Task: estimate the DFT (r2SCAN) result for InGa2P2As in Imm2.
Answer: calculated E_g 1.2 eV

Q: What does DFT (r2SCAN) give for a slab model of the (001) surface of Mg₂Sc₂Zr (about 11 Å thick (on the ordered crystal's own axes), with Li for the outermost Mg)?
A: The calculated E_g is 0.0 eV.

Q: What does PBEsol+DMFT give for Ni₅Ag₃ in Cmmm?
A: The calculated E_g is 0.0 eV.

Task: estimate the HSE06+D3(BJ) result for InGa₅TeSeS₄ in Cm.
Answer: calculated E_g 2.1 eV

Task: estimate the HISS result for Mg₃MoN₄(001) surface in C2/m (12.1 Å film).
Answer: calculated E_g 3.6 eV

Q: What does hybrid DFT (HSE06) give for MoNi₂Zn(110) surface in P4/mmm (9.3 Å film)?
A: The calculated E_g is 0.0 eV.

Task: estimate the DFT (PBEsol) result for PdNiGe(10-10) surface in P-62m (16.1 Å film).
Answer: calculated E_g 0.0 eV

Q: What does MGGAC give for Ni₂Si(010) surface in Pmmn (9.4 Å film)?
A: The calculated E_g is 0.0 eV.
When bulk Ni2Si (Pnma) is measured, the band gap is 0 eV (metallic, no gap).

Task: estimate the hybrid DFT (HSE06) result for RhCoNiAl₃(11-20) surface in P3m1 (8.2 Å film).
Answer: calculated E_g 0.0 eV

Task: estimate the PBEsol+U+D3 result for Sr₂CuO₂Br(11-20) surface in R-3m (8.0 Å film).
Answer: calculated E_g 2.2 eV

Task: estimate the HISS result for Ga4SeS3 in Cm.
Answer: calculated E_g 2.5 eV

Task: estimate the hybrid DFT (HSE06) result for AlGa5Si6P6 in Cm.
Answer: calculated E_g 1.7 eV

Task: estimate the GW (G0W0 from r2SCAN) result for CdZn₂Se₃(010) surface in Cc (6.1 Å film).
Answer: calculated E_g 3.6 eV

Q: What does HISS+SOC give for Hf₄NbMoC₆ in Amm2?
A: The calculated E_g is 0.0 eV.

Q: What does HISS give for K₄InBr₅(001) surface in I4/m (6.5 Å film)?
A: The calculated E_g is 4.9 eV.

Q: What does hybrid DFT (HSE06) give for a (001) film of MgCd4O5 (about 9 Å thick, with Zn for the outermost Cd)?
A: The calculated E_g is 2.0 eV.